Calculated properties

With rev-vdW-DF2, we obtain for the band of the skeletal bend at CH bonded to two C and O (mixed with the skeletal bend at Hf bonded to five O; rock of CH3 bonded to C; the higher in wavenumber of 2 such; 4 modes per cell) at the reacting site after the step O-H* + Hf(OiPr)4 → O-Hf(OiPr)3* + iPrOH on (101) surface of α-cristobalite SiO2 with 4.9 Q³ silanols/nm² (1.6 nm² cell) (remark: not checked against measurements; the product may have lower forms) an IR intensity per cell with the field normal to the surface of 18 km/mol.

Calculations on the band of the bend of NH bonded to two Si (the lower in wavenumber of 2 such; 3 modes per cell) at the reacting site before the step N-H* + HfBr4 → N-HfBr3* + HBr on (0001) surface of β-Si3N4 bearing 6.0 NH2 and 6.0 NH per square nanometer (1.5 nm² cell) with DFT (PBEsol) (remark: not checked against measurements) yield an IR intensity per cell with the field normal to the surface of 18 km/mol.

Calculations on the band of the antisymmetric C-H stretch of CH3 bonded to Sn (4 modes per cell) at the reacting site after the step O-SnMe3* + H2O → O-SnMe2(OH)* + CH4 (earlier: SnMe4 binds at O-H and loses Me as CH4) on amorphous InGaZnO4 with 6.9 OH per nm² (1.2 nm² cell) with DFT (PBEsol) (remark: not checked against measurements; one small patch, and a learned potential made the glass; another conformer than in r2SCAN+rVV10; the product may have lower forms; rough, from few k-points) yield an in-plane IR intensity per cell (x + y) of 120 km/mol.

With r2SCAN+rVV10, we obtain for the band of the Ge-H stretch of GeH2 bonded to Ge and Si (2 modes per cell) at the reacting site after the step Ge2H6(g) → Ge2H5* + H* (at two bonded surface atoms (bare Si and bare Si)) on Si(110) slab with H atoms on the remaining surface sites (1.3 nm² cell) (remark: not checked against measurements; the product may have lower forms) an IR intensity per cell with the field normal to the surface of 4.3 km/mol.

With rev-vdW-DF2, we obtain for the band of the wag of CH2 bonded to N and Ru (mixed with the rock of CH3 bonded to N; one mode per cell) at the reacting site after the step NMe2* → MeN=CH2* + H* (earlier: NMe2 is adsorbed alone) on bare Ru(0001) (1.0 nm² cell) (remark: not checked against measurements; the product may have lower forms) an IR intensity per cell with the field normal to the surface of 0.2 km/mol.

Calculations on the band of the rock of CH3 bonded to three Mo (mixed with the symmetric Mo-C stretch of CH3 bonded to three Mo; the lower in wavenumber of 2 such; one mode per cell) at the reacting site before the step Me* → CH2* + H* (earlier: Me is adsorbed alone) on clean Mo(110) surface (1.1 nm² cell) with DFT (PBEsol) (remark: not checked against measurements) yield an IR intensity per cell with the field normal to the surface of 0.0 km/mol.

With r2SCAN+rVV10, we obtain for the band of the symmetric Si-C stretch of CH3 bonded to Si (one mode per cell) at the reacting site after the step SiMe2(NMe2)2 → SiMe2(NMe2)* + NMe2* on bare monoclinic HfO2(-111) (1.3 nm² cell) (remark: not checked against measurements; the product may have lower forms) an IR intensity per cell with the field normal to the surface of 1.4 km/mol.